Relaxed structures from a DFT study of these cases:
- Al on Si's site with added H near the interface of nitrided SiO2 on 4H-SiC(11-20)
- Al on Si's site near the interface of nitrided SiO2 on 4H-SiC(11-20)

They can include metastable forms and reference structures, such as a clean host or a free molecule. Learned potentials proposed many of the starting structures, and made any amorphous part.

A periodic cell (AlC68H5N12O60Si106, charge -1, net moment 1 μB), relaxed in r2SCAN:
252
Lattice="10.6618 0 0 0 10.0772 0 0.2082 1.0451 27.3764" pbc="T T T"
Si 2.635 0.174 0.599
C 2.723 2.135 0.558
Si 0.947 2.885 0.635
Si 8.015 0.404 0.728
Si 9.95 5.39 0.681
Si 6.197 7.82 0.709
C 6.302 9.693 0.698
Si 6.266 2.857 0.78
N 0.876 4.648 0.847
Si 4.587 5.29 0.775
Si 0.935 7.845 0.77
N 1.004 9.609 0.846
N 7.852 2.155 0.903
N 6.211 4.61 0.891
N 4.622 7.042 0.9
N 10.009 7.141 0.893
C 0.04 2.131 2.128
C 8.933 4.671 2.118
C 7.204 7.175 2.145
C 3.618 9.663 2.124
Si 0.075 0.242 2.17
Si 5.375 0.267 2.199
C 5.346 2.15 2.239
Si 3.582 2.748 2.201
Si 8.91 2.781 2.175
C 3.582 4.646 2.214
Si 1.818 5.276 2.202
Si 7.163 5.288 2.195
C 1.874 7.157 2.215
Si 3.645 7.756 2.207
Si 8.979 7.803 2.179
C 8.962 9.704 2.154
Si 2.719 0.222 3.712
Si 8.069 0.252 3.736
C 2.693 2.122 3.722
C 8.063 2.155 3.745
Si 0.917 2.756 3.722
C 0.934 4.649 3.743
Si 9.821 5.287 3.726
C 9.83 7.188 3.743
Si 6.298 7.802 3.73
C 0.938 9.691 3.735
C 6.285 9.695 3.723
Si 6.27 2.771 3.762
C 6.284 4.665 3.752
Si 4.494 5.278 3.761
C 4.517 7.179 3.76
Si 0.957 7.797 3.754
Si 0.06 0.243 5.284
Si 5.394 0.243 5.274
C 0.049 2.137 5.27
C 5.381 2.138 5.282
Si 3.599 2.754 5.276
Si 8.937 2.765 5.29
C 3.604 4.644 5.284
C 8.939 4.655 5.268
Si 1.826 5.276 5.285
Si 7.163 5.287 5.289
C 1.841 7.174 5.281
C 7.175 7.181 5.264
Si 3.62 7.8 5.291
Si 8.95 7.803 5.284
C 3.614 9.689 5.26
C 8.945 9.693 5.273
C 2.716 2.136 6.815
C 8.048 2.141 6.823
Si 0.94 2.76 6.818
Si 6.269 2.764 6.824
C 0.942 4.649 6.818
C 6.274 4.653 6.819
Si 4.497 5.28 6.827
Si 9.83 5.284 6.818
C 4.505 7.177 6.821
C 9.837 7.178 6.812
Si 0.952 7.799 6.822
Si 6.281 7.803 6.809
C 0.948 9.689 6.822
C 6.277 9.691 6.807
Si 2.724 10.319 6.818
Si 8.054 10.323 6.822
C 5.381 2.138 8.347
C 1.845 7.175 8.345
C 7.169 7.181 8.326
C 10.713 2.136 8.352
Si 3.606 2.761 8.365
Si 8.936 2.762 8.371
C 3.608 4.65 8.356
C 8.939 4.651 8.352
Si 1.833 5.281 8.36
Si 7.163 5.29 8.361
Si 3.621 7.8 8.37
Si 8.946 7.799 8.355
C 3.612 9.69 8.354
C 8.944 9.69 8.354
Si 5.391 10.321 8.356
Si 10.72 10.319 8.373
C 2.712 2.135 9.904
C 8.044 2.139 9.906
Si 0.935 2.755 9.902
Si 6.265 2.771 9.889
C 0.94 4.644 9.889
C 6.274 4.652 9.888
Si 4.502 5.285 9.9
Si 9.826 5.282 9.899
C 4.513 7.18 9.901
C 9.851 7.176 9.872
Si 0.957 7.796 9.886
Si 6.3 7.796 9.893
C 0.949 9.687 9.915
C 6.28 9.691 9.88
Si 2.727 10.316 9.913
Si 8.055 10.32 9.906
C 10.707 2.128 11.433
C 5.379 2.165 11.409
Si 3.595 2.771 11.45
C 8.93 4.638 11.438
C 3.617 4.655 11.427
Si 1.835 5.273 11.425
Si 7.159 5.305 11.431
C 1.842 7.177 11.4
C 7.22 7.158 11.352
Si 8.956 7.793 11.413
C 8.941 9.693 11.441
Si 5.408 10.338 11.428
Si 8.924 2.752 11.463
Si 3.628 7.792 11.463
C 3.615 9.699 11.452
Si 10.716 10.307 11.474
C 9.89 7.168 12.94
C 2.665 2.145 13.028
C 8.033 2.144 13.04
Si 0.895 2.721 13.002
Si 6.251 2.788 12.975
C 0.932 4.626 12.968
C 6.27 4.676 13.015
Si 4.472 5.306 12.997
Si 9.845 5.283 12.952
C 4.463 7.151 13.013
Si 0.989 7.785 12.964
Al 6.31 7.806 12.999
C 6.29 9.791 12.959
Si 2.711 10.336 13.003
Si 8.059 10.309 13.015
C 0.954 9.675 13.071
N 5.208 2.187 14.25
N 10.587 1.998 14.319
N 3.479 4.629 14.31
N 1.963 7.114 14.26
N 7.398 7.091 14.347
N 9.016 9.573 14.349
Si 1.877 5.375 14.407
Si 8.969 7.8 14.445
Si 5.348 10.498 14.362
Si 9.008 2.765 14.533
Si 3.631 2.886 14.46
Si 7.266 5.366 14.476
Si 3.56 7.814 14.469
C 3.655 9.692 14.487
C 9.021 4.655 14.55
Si 10.6 10.325 14.555
H 3.135 10.053 15.384
O 6.342 10.263 15.607
O 0.938 5.111 15.737
O 9.737 7.113 15.744
H 8.431 2.265 15.802
O 6.473 4.902 15.82
Si 10.007 5.494 15.908
O 4.109 7.291 15.917
H 6.627 7.837 15.916
O 3.123 2.506 15.988
O 0.441 9.905 16.085
O 4.15 4.65 17.117
Si 5.732 5.017 17.228
Si 6.393 9.997 17.163
Si 3.323 3.298 17.401
O 9.547 5.058 17.407
Si 4.641 7.577 17.409
O 5.129 9.106 17.627
O 7.796 9.356 17.592
Si 0.529 9.976 17.712
O 5.8 6.515 17.814
O 6.405 1.352 17.881
O 0.372 1.446 18.134
O 1.895 3.572 18.084
O 6.395 3.965 18.257
O 1.957 9.454 18.27
O 4.199 2.483 18.513
O 3.428 7.34 18.467
O 10.089 9.151 18.592
Si 5.805 2.544 18.741
Si 0.935 2.663 19.012
Si 9.875 5.029 18.982
Si 8.531 9.3 19.015
O 0.436 6.051 19.315
Si 2.752 8.516 19.329
O 10.321 3.548 19.458
O 7.889 8.04 19.805
O 8.62 5.502 19.905
O 8.269 10.6 19.965
O 3.941 9.329 20.064
O 1.803 2.153 20.278
O 6.278 2.346 20.266
O 1.791 7.921 20.499
Si 0.665 6.799 20.734
Si 8.436 6.875 20.764
Si 7.199 1.215 20.971
O 9.904 7.407 21.235
Si 4.559 9.785 21.475
O 6.144 10.15 21.471
Si 2.345 1.834 21.746
O 3.74 1.042 21.856
O 1.043 5.722 21.897
O 7.469 6.633 22.032
O 8.055 1.966 22.133
O 1.17 0.974 22.474
O 4.301 8.587 22.534
O 2.639 3.17 22.623
O 9.688 4.122 22.646
O 7.008 4.226 22.944
Si 8.331 3.284 23.039
Si 0.186 5.166 23.157
Si 6.845 5.805 23.288
O 5.307 6.312 23.554
Si 4.942 7.889 23.836
O 10.182 6.375 23.97
O 6.394 8.541 24.052
Si 1.022 10.847 24.069
Si 2.314 3.397 24.191
O 1.208 4.556 24.244
O 10.135 10.722 24.439
O 1.913 9.593 24.522
O 8.593 2.798 24.572
O 7.692 5.995 24.667
O 1.644 2.066 24.819
O 8.888 8.269 25.045
O 7.56 10.533 25.01
O 3.603 3.747 25.083
Si 9.1 6.669 25.113
O 4.011 8.227 25.131
Si 8.896 1.341 25.194
Si 7.432 8.943 25.194
Si 2.853 9.177 25.769
Si 4.043 3.996 26.617
O 9.539 6.13 26.575
O 6.904 8.406 26.616
O 3.396 10.496 26.61
O 9.171 1.32 26.779
O 5.597 3.478 26.824
H 0.413 3.621 26.775
O 4.113 5.625 26.839
O 1.889 8.372 26.79
H 5.971 11.086 27.185

A periodic cell (AlC68H5N12O60Si106), relaxed in r2SCAN:
252
Lattice="10.6618 0 0 0 10.0772 0 0.2082 1.0451 27.3764" pbc="T T T"
Si 2.635 0.176 0.598
C 2.724 2.137 0.561
Si 0.949 2.888 0.635
Si 8.015 0.408 0.727
Si 9.951 5.393 0.681
Si 6.197 7.823 0.709
C 6.302 9.697 0.701
Si 6.268 2.861 0.781
Si 4.588 5.294 0.775
Si 0.935 7.849 0.772
N 1.005 9.612 0.85
N 7.854 2.159 0.908
N 6.212 4.614 0.895
N 0.876 4.651 0.852
N 4.623 7.046 0.905
N 10.009 7.144 0.898
C 0.042 2.136 2.132
C 8.934 4.676 2.123
C 7.204 7.18 2.149
C 3.618 9.667 2.128
Si 0.075 0.247 2.17
Si 5.375 0.272 2.199
C 5.348 2.155 2.244
Si 3.583 2.752 2.201
Si 8.912 2.785 2.175
C 3.583 4.65 2.218
Si 1.819 5.281 2.202
Si 7.165 5.293 2.195
C 1.874 7.162 2.22
Si 3.645 7.761 2.207
Si 8.979 7.807 2.179
C 8.962 9.709 2.158
Si 2.719 0.227 3.711
Si 8.069 0.257 3.735
C 2.694 2.127 3.726
Si 0.918 2.761 3.722
C 0.935 4.653 3.747
Si 9.822 5.292 3.725
C 9.83 7.193 3.748
Si 6.298 7.807 3.729
C 0.938 9.696 3.74
C 6.286 9.7 3.728
C 8.064 2.16 3.75
Si 6.271 2.776 3.761
C 6.285 4.669 3.756
Si 4.494 5.283 3.76
C 4.517 7.184 3.764
Si 0.957 7.802 3.754
Si 0.06 0.248 5.283
Si 5.393 0.249 5.272
C 0.05 2.143 5.275
C 5.381 2.144 5.287
Si 3.599 2.76 5.274
Si 8.938 2.771 5.289
C 3.604 4.65 5.289
C 8.939 4.66 5.273
Si 1.827 5.282 5.284
Si 7.164 5.293 5.286
C 1.841 7.18 5.287
C 7.176 7.187 5.269
Si 3.62 7.806 5.289
Si 8.95 7.809 5.284
C 3.613 9.695 5.264
C 8.944 9.698 5.279
C 2.716 2.142 6.82
C 8.048 2.147 6.83
Si 0.94 2.766 6.817
Si 6.27 2.771 6.822
C 0.942 4.655 6.823
C 6.275 4.659 6.823
Si 4.498 5.287 6.824
Si 9.831 5.29 6.816
C 4.506 7.183 6.825
C 9.837 7.184 6.819
Si 0.952 7.806 6.821
Si 6.282 7.809 6.805
C 0.946 9.695 6.828
C 6.277 9.697 6.812
Si 2.722 10.325 6.815
Si 8.054 10.329 6.821
C 7.169 7.19 8.332
Si 5.388 10.328 8.349
C 5.38 2.144 8.354
C 10.713 2.143 8.359
Si 3.604 2.768 8.363
Si 8.936 2.768 8.369
C 3.609 4.657 8.361
C 8.94 4.657 8.358
Si 1.834 5.287 8.358
Si 7.165 5.297 8.352
C 1.847 7.182 8.35
Si 3.62 7.807 8.364
Si 8.948 7.805 8.355
C 3.609 9.698 8.36
C 8.942 9.696 8.364
Si 10.718 10.326 8.372
C 2.711 2.144 9.911
C 8.042 2.143 9.914
Si 0.932 2.762 9.902
Si 6.266 2.78 9.883
C 0.943 4.65 9.895
C 6.275 4.657 9.885
Si 4.501 5.293 9.896
Si 9.832 5.284 9.897
C 4.514 7.189 9.905
C 9.858 7.179 9.879
Si 0.961 7.803 9.884
Si 6.296 7.806 9.883
C 0.943 9.693 9.923
C 6.275 9.702 9.89
Si 2.718 10.326 9.908
Si 8.054 10.327 9.907
C 7.25 7.145 11.323
C 10.707 2.132 11.443
C 5.376 2.195 11.42
C 8.941 4.631 11.447
C 3.616 4.668 11.431
Si 1.831 5.283 11.427
Si 7.183 5.28 11.401
C 1.843 7.188 11.41
Si 8.98 7.795 11.416
Si 5.371 10.386 11.387
Si 8.925 2.745 11.467
Si 3.584 2.788 11.451
Si 3.626 7.805 11.451
C 3.608 9.713 11.458
C 8.932 9.693 11.457
Si 10.716 10.313 11.48
C 2.668 2.166 13.04
Si 0.892 2.731 13.011
Si 6.25 2.82 12.983
C 0.935 4.638 12.979
C 6.282 4.716 13.024
Si 4.453 5.307 12.999
Si 9.849 5.283 12.964
C 4.464 7.164 13.013
C 9.889 7.17 12.959
Al 6.378 7.425 12.991
Si 0.991 7.795 12.972
C 6.239 9.892 12.978
Si 8.083 10.291 13.042
Si 2.704 10.358 13.008
C 8.015 2.13 13.053
C 0.954 9.683 13.078
H 5.691 8.988 13.266
N 10.586 1.994 14.324
N 5.212 2.263 14.293
N 3.476 4.659 14.322
N 1.977 7.137 14.269
Si 1.875 5.397 14.417
N 7.408 7.065 14.433
N 9.017 9.564 14.371
Si 5.313 10.614 14.438
Si 3.61 2.926 14.481
Si 7.294 5.336 14.538
Si 3.569 7.839 14.48
Si 8.974 7.787 14.48
C 3.656 9.728 14.494
Si 9.01 2.752 14.551
C 9.039 4.64 14.566
Si 10.61 10.322 14.57
H 3.111 10.06 15.389
O 6.343 10.191 15.596
H 8.431 2.249 15.816
O 6.482 4.817 15.839
O 0.956 5.117 15.75
O 9.759 7.102 15.763
Si 10.023 5.482 15.936
O 4.169 7.329 15.902
O 3.116 2.538 16.002
O 0.457 9.897 16.086
O 4.155 4.677 17.139
Si 5.744 5.022 17.245
Si 6.406 10.027 17.176
Si 3.323 3.323 17.426
O 9.553 5.034 17.42
Si 4.652 7.587 17.418
O 5.155 9.111 17.615
O 7.79 9.344 17.581
O 5.86 6.555 17.728
Si 0.545 9.966 17.72
O 6.417 1.41 17.818
O 0.406 1.44 18.129
O 1.896 3.586 18.106
O 6.384 4.001 18.314
O 1.97 9.423 18.264
O 4.207 2.487 18.509
O 3.453 7.327 18.469
O 10.09 9.146 18.577
Si 5.811 2.557 18.751
Si 0.947 2.654 19.029
Si 9.879 5.009 19.002
Si 8.534 9.28 19.01
O 0.441 6.032 19.32
Si 2.762 8.499 19.341
O 10.321 3.523 19.467
O 7.895 8.015 19.787
O 8.622 5.484 19.915
O 8.261 10.582 19.948
O 3.956 9.311 20.064
O 1.821 2.138 20.282
O 6.277 2.308 20.261
O 1.798 7.9 20.498
Si 0.668 6.783 20.742
Si 8.438 6.862 20.77
Si 7.205 1.19 20.979
O 9.907 7.402 21.229
Si 4.566 9.766 21.485
O 6.154 10.124 21.477
Si 2.357 1.821 21.757
O 3.752 1.027 21.854
O 1.044 5.708 21.901
O 7.469 6.629 22.034
O 8.063 1.953 22.126
O 1.179 0.963 22.477
O 4.3 8.568 22.538
O 2.651 3.159 22.628
O 9.693 4.109 22.642
O 7.013 4.217 22.934
Si 8.335 3.273 23.037
Si 0.188 5.151 23.163
Si 6.846 5.793 23.291
O 5.309 6.299 23.558
Si 4.942 7.875 23.845
O 10.182 6.363 23.971
O 6.394 8.53 24.055
Si 1.027 10.838 24.075
Si 2.321 3.388 24.196
O 1.211 4.543 24.247
O 10.139 10.715 24.442
O 1.917 9.583 24.526
O 8.593 2.789 24.569
O 7.695 5.981 24.668
O 1.652 2.056 24.823
O 8.889 8.26 25.044
O 7.563 10.525 25.011
O 3.609 3.744 25.087
Si 9.101 6.66 25.113
O 4.014 8.218 25.14
Si 8.899 1.334 25.194
Si 7.434 8.936 25.195
Si 2.857 9.171 25.773
Si 4.047 3.998 26.618
O 9.54 6.127 26.578
O 6.909 8.403 26.621
O 3.398 10.493 26.615
O 9.171 1.32 26.781
O 5.599 3.48 26.828
H 0.412 3.622 26.778
O 4.114 5.627 26.842
O 1.891 8.37 26.797
H 5.972 11.09 27.186

A periodic cell (AlC68H5N12O60Si106), relaxed in r2SCAN:
252
Lattice="10.6618 0 0 0 10.0772 0 0.2082 1.0451 27.3764" pbc="T T T"
Si 2.64 0.173 0.602
C 2.729 2.133 0.564
Si 0.954 2.884 0.639
Si 8.021 0.403 0.731
Si 9.956 5.388 0.685
Si 6.202 7.818 0.714
C 6.308 9.692 0.703
Si 6.273 2.856 0.783
Si 4.594 5.289 0.779
Si 0.94 7.844 0.776
N 7.86 2.154 0.909
N 0.882 4.646 0.854
N 6.218 4.609 0.898
N 4.628 7.041 0.908
N 10.014 7.139 0.9
N 1.01 9.608 0.852
C 0.047 2.131 2.134
C 8.94 4.67 2.126
C 3.624 9.662 2.13
Si 0.081 0.242 2.174
Si 5.381 0.266 2.202
C 5.354 2.15 2.246
Si 3.589 2.748 2.205
Si 8.918 2.78 2.178
C 3.589 4.645 2.221
Si 1.825 5.276 2.205
Si 7.17 5.287 2.199
C 1.88 7.157 2.222
C 7.21 7.174 2.153
Si 3.651 7.756 2.211
Si 8.985 7.802 2.183
C 8.968 9.704 2.159
Si 2.726 0.222 3.714
Si 8.075 0.252 3.738
C 2.7 2.121 3.728
Si 0.925 2.755 3.725
C 0.941 4.648 3.75
Si 9.828 5.286 3.729
Si 6.304 7.802 3.734
C 0.945 9.69 3.742
C 6.292 9.694 3.73
C 8.07 2.154 3.752
Si 6.277 2.77 3.765
C 6.291 4.664 3.76
Si 4.501 5.278 3.764
C 4.523 7.179 3.768
C 9.836 7.187 3.751
Si 0.963 7.797 3.757
Si 0.067 0.243 5.286
Si 5.401 0.243 5.276
C 0.057 2.137 5.277
C 5.388 2.138 5.29
Si 3.607 2.755 5.278
Si 8.945 2.765 5.292
C 3.611 4.644 5.292
C 8.946 4.655 5.275
Si 1.833 5.277 5.287
Si 7.171 5.287 5.292
C 1.848 7.174 5.29
C 7.182 7.181 5.275
Si 3.627 7.8 5.294
Si 8.956 7.804 5.287
C 3.621 9.689 5.266
C 8.952 9.693 5.28
C 2.724 2.137 6.822
C 8.056 2.141 6.831
Si 0.948 2.761 6.819
Si 6.278 2.765 6.827
C 0.949 4.649 6.826
C 6.282 4.653 6.828
Si 4.504 5.281 6.828
Si 9.837 5.285 6.819
C 4.512 7.177 6.83
C 9.844 7.179 6.822
Si 0.959 7.8 6.825
Si 6.288 7.804 6.814
C 0.955 9.689 6.829
C 6.284 9.692 6.814
Si 2.731 10.32 6.818
Si 8.062 10.324 6.822
C 7.176 7.182 8.343
C 5.389 2.139 8.358
C 10.721 2.137 8.36
Si 3.614 2.762 8.366
Si 8.944 2.762 8.371
C 3.616 4.651 8.364
C 8.946 4.652 8.36
Si 1.841 5.282 8.361
Si 7.171 5.289 8.362
C 1.852 7.177 8.355
Si 3.627 7.802 8.37
Si 8.953 7.801 8.356
C 3.619 9.692 8.361
C 8.952 9.691 8.362
Si 0.066 10.321 8.372
Si 5.398 10.321 8.355
C 2.721 2.138 9.912
C 8.052 2.14 9.914
Si 0.944 2.756 9.902
Si 6.274 2.771 9.891
C 0.949 4.645 9.897
C 6.282 4.653 9.898
Si 4.508 5.286 9.901
Si 9.836 5.282 9.897
C 4.517 7.182 9.912
C 9.858 7.176 9.883
Si 0.963 7.8 9.887
Si 6.304 7.797 9.898
C 0.956 9.689 9.922
C 6.287 9.692 9.888
Si 2.734 10.319 9.91
Si 8.062 10.322 9.903
C 10.719 2.131 11.442
C 5.386 2.17 11.421
C 8.941 4.638 11.445
C 3.625 4.659 11.436
Si 1.841 5.275 11.426
Si 7.172 5.296 11.425
C 1.838 7.18 11.415
C 7.233 7.153 11.378
Si 8.964 7.8 11.409
C 8.95 9.695 11.447
Si 5.41 10.345 11.421
Si 3.601 2.775 11.452
Si 8.937 2.75 11.461
Si 3.627 7.798 11.46
C 3.62 9.702 11.456
Si 10.726 10.311 11.473
C 8.045 2.146 13.047
C 2.68 2.152 13.039
Si 0.909 2.727 13.005
Si 6.26 2.773 12.983
C 0.94 4.631 12.979
C 6.279 4.676 13.023
Si 4.471 5.308 12.999
Si 9.855 5.276 12.951
C 4.466 7.154 13.019
C 9.875 7.165 12.959
Si 0.996 7.79 12.975
Al 6.286 7.834 12.952
C 6.3 9.799 12.956
Si 2.716 10.343 12.999
Si 8.07 10.315 13.009
C 0.958 9.68 13.077
N 10.602 2.012 14.33
N 5.235 2.173 14.284
N 3.493 4.632 14.322
N 1.97 7.118 14.279
Si 1.886 5.375 14.416
N 9.032 9.588 14.363
Si 5.35 10.48 14.365
Si 9.019 2.758 14.537
Si 3.647 2.885 14.475
Si 7.264 5.29 14.485
N 7.362 7.141 14.458
Si 3.563 7.829 14.468
Si 9.041 7.841 14.458
C 3.65 9.7 14.481
C 9.023 4.663 14.558
Si 10.626 10.342 14.564
H 6.907 7.454 15.32
H 3.136 10.062 15.382
O 6.327 10.075 15.593
O 0.939 5.118 15.744
H 8.44 2.268 15.809
O 6.463 4.929 15.834
O 9.729 7.12 15.767
Si 10.013 5.493 15.931
O 4.198 7.34 15.898
O 3.139 2.527 16.003
O 0.459 9.905 16.086
O 4.14 4.691 17.143
Si 5.719 5.053 17.25
Si 6.368 10.026 17.178
Si 3.321 3.322 17.419
O 9.537 5.059 17.416
Si 4.61 7.61 17.434
O 5.108 9.133 17.65
O 7.74 9.322 17.599
O 5.832 6.585 17.748
Si 0.527 9.975 17.72
O 6.405 1.431 17.766
O 0.377 1.444 18.136
O 1.889 3.577 18.093
O 6.389 4.013 18.279
O 1.946 9.441 18.287
O 4.21 2.506 18.515
O 3.402 7.332 18.465
O 10.063 9.142 18.555
Si 5.816 2.569 18.726
Si 0.935 2.658 19.025
Si 9.869 5.021 18.999
Si 8.514 9.275 19.012
O 0.429 6.044 19.323
Si 2.733 8.507 19.355
O 10.312 3.536 19.456
O 7.884 8.016 19.802
O 8.61 5.488 19.914
O 8.256 10.585 19.94
O 3.94 9.299 20.074
O 6.294 2.318 20.23
O 1.808 2.149 20.282
O 1.778 7.907 20.516
Si 0.654 6.782 20.752
Si 8.427 6.859 20.781
Si 7.202 1.197 20.969
O 9.895 7.398 21.241
Si 4.559 9.77 21.487
O 6.145 10.136 21.462
O 3.747 1.036 21.843
Si 2.35 1.827 21.756
O 1.035 5.701 21.902
O 7.458 6.621 22.041
O 8.054 1.956 22.121
O 1.178 0.962 22.477
O 4.302 8.577 22.546
O 2.647 3.162 22.629
O 9.686 4.105 22.642
O 7.005 4.213 22.943
Si 8.329 3.27 23.04
Si 0.182 5.144 23.168
Si 6.839 5.789 23.303
O 5.303 6.299 23.564
Si 4.943 7.877 23.85
O 10.176 6.356 23.972
O 6.398 8.527 24.056
Si 1.029 10.835 24.075
Si 2.321 3.387 24.199
O 1.206 4.538 24.25
O 10.14 10.712 24.44
O 1.92 9.581 24.525
O 8.592 2.783 24.569
O 7.691 5.977 24.676
O 1.654 2.053 24.823
O 8.89 8.255 25.046
O 7.565 10.521 25.012
O 3.608 3.744 25.089
Si 9.1 6.655 25.12
O 4.016 8.219 25.144
Si 8.901 1.329 25.197
Si 7.436 8.932 25.199
Si 2.858 9.171 25.777
Si 4.051 3.994 26.621
O 9.543 6.123 26.582
O 6.911 8.399 26.623
O 3.4 10.492 26.616
O 9.175 1.315 26.782
O 5.604 3.476 26.83
H 0.419 3.618 26.78
O 4.12 5.623 26.844
O 1.892 8.368 26.798
H 5.977 11.084 27.189
